DFT results

PBE run on SnWS4, sheet finished: DOS within ~0.4 eV of EF = 0.311 states/eV per atom
LDA run on Pb2STe (space group R-3m), (11-20) face, 6.5 Å film finished: calculated electronic band gap = 0.00 eV
PBEsol run on In2PSb (space group R3m), (11-20) surface, 8.7 Å film finished: VBM depth below vacuum = 4.86 eV
WC run on InAlPSb (space group R3m), Si replacing P (Si(P)), 1 in 7 (remark: doubtful: it includes the strain energy of another functional's geometry) finished: energy of substitution = 1.48 eV
PBEsol run on CrFe2 (space group P-3m1), (10-10) face, 3.4 Å film (remark: doubtful) finished: specific surface energy = 3.31 J m⁻²
PBEsol run on LiCl (lithium chloride) (space group Immm), under +1.6% of biaxial strain in the (110) plane finished: cell length a = 3.560 angstrom, b lattice parameter = 3.636 angstrom, unit-cell parameter c = 5.142 angstrom
TPSS run on SnGeO4 (space group P21/c), neutral O vacancy (next to 1 Ge and 2 Sn), 24-atom cell finished: calculated width of the largest electronic gap close to EF = 0.977 eV, calculated HOMO-LUMO gap = 0.977 eV
PBEsol run on Sb (antimony), (0001) slab, about 15 Å thick, with Sn for the outermost Sb finished: vacuum work function = 4.61 eV